First-principles data

amorphous SiO2 with 4.1 OH per nm², reaction Ru(tmm)(CO)3 → Ru(tmm)(CO)2* + CO (Ru(tmm)(CO)3 = tricarbonyl(trimethylenemethane)ruthenium) at a full inhibitor layer of 1,3-dimethylimidazol-2-ylidene (bound by IMe + H* → C5H9N2*; 0.7 per nm²), 1.45 nm² cell | r2SCAN+rVV10 (remark: not checked against measurements; from a constrained structure, not a true saddle; one patch of a glass that a learned potential made; the slab has a lower form) | transition-state energy (relative to the separated reactants) 0.95 eV | activation barrier (from the adsorbed state) 1.66 eV | shift of the transition-state energy by the inhibitor (inhibited less uninhibited surface, each at its best site) -0.08 eV